{"formula": "Zr₄SeS", "sg": "C2/m, no. 12", "xc": "MS1", "remark": "doubtful: it includes the strain energy of another functional's geometry", "formation energy referenced to the P63/mmc phases of Zr₂S and Zr₂Se [meV atom⁻¹]": 9.879}